Calculated properties

formula & space group & system & method & remark & result \\
\hline
KGeP & R3m & - & r2SCAN meta-GGA & - & mh* (harmonic average over directions) 0.410 m_e \\
C5H4N2O3S2 & P-1 & (001) biaxial strain, ε = -3.6% & HSE06+D3(BJ) & doubtful & mh* (harmonic average over directions) 1.692 m_e \\
ZnNbVO6 & Cm & +2% strain along [100], no Poisson relaxation & DFT-LDA & - & mh* (harmonic average over directions) 2.005 m_e \\
YIn3AlN5 & R3m & - & r²SCAN+D3(BJ)-ATM & - & mh* (harmonic average over directions) 0.487 m_e \\
CaCdMo2O8 & I-4 & in the SrCaMo2O8 lattice & r2SCAN meta-GGA & doubtful & mh* (harmonic average over directions) 2.479 m_e \\
SbInO3 & Pnma & - & LAK & - & mh* (harmonic average over directions) 2.086 m_e; median photon energy of the optical transitions 6.968 eV \\
SnBi4S7 & P-3m1 & - & GLLB-SC & doubtful & mh* (harmonic average over directions) 0.740 m_e \\
SbCl5 & P63/mmc & - & r²SCAN+D3(BJ) & doubtful & mh* (harmonic average over directions) 3.833 m_e \\
C2H4As4 & Cc & - & r²SCAN+D3(BJ) & doubtful & mh* (harmonic average over directions) 1.065 m_e \\
SrAgAuSiTe3Se & P1 & - & TASK & - & mh* (harmonic average over directions) 0.461 m_e \\
CaS2C2O6Br6 & R-3 & - & SOGGA & doubtful & mh* (harmonic average over directions) 1.845 m_e \\
CsAgAu2Se2 & C2/m & (001) biaxial strain, ε = +1.6% & LAK & - & mh* (harmonic average over directions) 0.577 m_e \\
RbAsF4 & C2 & - & GGA-PBEsol & doubtful & mh* (harmonic average over directions) 7.091 m_e \\
CsRbPtH4 & I-4m2 & - & GGA-PBEsol & doubtful & mh* (harmonic average over directions) 6.220 m_e \\
CF2O3S2 & P3121 & - & r²SCAN+D3(BJ) & - & mh* (harmonic average over directions) 3.712 m_e \\
Cs2AgCoCl6 & P-3m1 & - & TASK & doubtful & mh* (harmonic average over directions) 4.172 m_e \\